hexagonal-diamond Ge, (101̄1)-oriented surface, d_slab = 10.9 Å, hydrogen termination by PET-OMAD-S (machine-learned potential) -> surface energy relative to the bulk and H2 molecules 0.344 J/m²
SnGe₃ [R3m], (112̄0)-oriented surface, d_slab = 8.3 Å, hydrogen termination by PBEsol -> surface energy relative to the bulk and H2 molecules 0.356 J/m²
SnSi₃ [Pmn2₁], (100)-oriented surface, d_slab = 4.0 Å, hydrogen termination by r2SCAN -> surface energy relative to the bulk and H2 molecules 0.181 J/m²
SnSi₅ [P3m1], (112̄0)-oriented surface, d_slab = 7.9 Å, hydrogen termination by LDA (remark: doubtful: it includes the strain energy of another functional's geometry) -> surface energy relative to the bulk and H2 molecules 0.026 J/m²
zinc-blende SiGe [F-43m], (110) surface, 9.8 Å film, hydrogen-capped by PBEsol -> surface energy relative to the bulk and H2 molecules 0.266 J/m²
hexagonal diamond Sn [P63/mmc], (0001) surface, 11.3 Å film, hydrogen-capped by rSCAN (remark: doubtful: it includes the strain energy of another functional's geometry) -> surface energy relative to the bulk and H2 molecules 0.369 J/m²
SnGeSi₄ [Imm2], (010)-oriented surface, d_slab = 8.0 Å, hydrogen termination by PBE (remark: doubtful: it includes the strain energy of another functional's geometry) -> surface energy relative to the bulk and H2 molecules 0.187 J/m²
cubic diamond (C), (111)-oriented surface, d_slab = 4.1 Å, hydrogen termination by LAK (remark: doubtful: it includes the strain energy of another functional's geometry) -> surface energy relative to the bulk and H2 molecules -1.179 J/m²
Sn3Ge [P3m1], (11-20) surface, 6.8 Å film, hydrogen-capped by LDA (remark: doubtful: it includes the strain energy of another functional's geometry) -> surface energy relative to the bulk and H2 molecules 0.366 J/m²
SiSn [Pmma], (001)-oriented surface, d_slab = 6.1 Å, hydrogen termination by r2SCAN -> surface energy relative to the bulk and H2 molecules 0.915 J/m²
GeSi₃ [P3m1], (112̄0)-oriented surface, d_slab = 11.7 Å, hydrogen termination by PBEsol (remark: doubtful: it includes the strain energy of another functional's geometry) -> surface energy relative to the bulk and H2 molecules 0.217 J/m²
3C-SiC, (110)-oriented surface, d_slab = 15.4 Å, hydrogen termination by PBEsol -> surface energy relative to the bulk and H2 molecules -0.042 J/m²
Si₃GeSn₂ [Cm], (010)-oriented surface, d_slab = 8.2 Å, hydrogen termination by PET-OMAD-S (machine-learned potential) -> surface energy relative to the bulk and H2 molecules 0.197 J/m²
Sn₂GeSi [R3m], (112̄0)-oriented surface, d_slab = 4.3 Å, hydrogen termination by r2SCAN+D3(BJ) (remark: doubtful: it includes the strain energy of another functional's geometry) -> surface energy relative to the bulk and H2 molecules 0.442 J/m²
SnSiGe₂ [R3m], (112̄0)-oriented surface, d_slab = 8.2 Å, hydrogen termination by PBE+D3(BJ) (remark: doubtful: it includes the strain energy of another functional's geometry) -> surface energy relative to the bulk and H2 molecules 0.364 J/m²
zinc-blende SnGe, (110)-oriented surface, d_slab = 4.3 Å, hydrogen termination by LDA (remark: doubtful: it includes the strain energy of another functional's geometry) -> surface energy relative to the bulk and H2 molecules 0.347 J/m²
SnSi₂Ge₃ [I4̄m2], (100)-oriented surface, d_slab = 4.0 Å, hydrogen termination by MACE-MPA-0 (machine-learned potential) -> surface energy relative to the bulk and H2 molecules 0.165 J/m²
diamond cubic Si, (110)-oriented surface, d_slab = 9.6 Å, hydrogen termination by PET-OMat-S (machine-learned potential) -> surface energy relative to the bulk and H2 molecules 0.086 J/m²
SnGeSi [Imm2], (100)-oriented surface, d_slab = 6.2 Å, hydrogen termination by PET-OMat-S (machine-learned potential) -> surface energy relative to the bulk and H2 molecules 0.197 J/m²
SnSi2 [Imma], (110) surface, 9.7 Å film, hydrogen-capped by rev-vdW-DF2 (remark: doubtful: it includes the strain energy of another functional's geometry) -> surface energy relative to the bulk and H2 molecules 0.208 J/m²
Si3Ge2Sn [P3m1], (11-20) surface, 4.0 Å film, hydrogen-capped by r2SCAN (remark: doubtful: it includes the strain energy of another functional's geometry) -> surface energy relative to the bulk and H2 molecules 0.195 J/m²
Si2GeSn [P3m1], (11-20) surface, 8.2 Å film, hydrogen-capped by MACE-MPA-0 (machine-learned potential) -> surface energy relative to the bulk and H2 molecules 0.175 J/m²
Ge₃Si [R3m], (112̄0)-oriented surface, d_slab = 6.0 Å, hydrogen termination by PET-OMat-S (machine-learned potential) -> surface energy relative to the bulk and H2 molecules 0.196 J/m²
GeSi₅ [Imm2], (100)-oriented surface, d_slab = 3.9 Å, hydrogen termination by SCAN (remark: doubtful: it includes the strain energy of another functional's geometry) -> surface energy relative to the bulk and H2 molecules 0.147 J/m²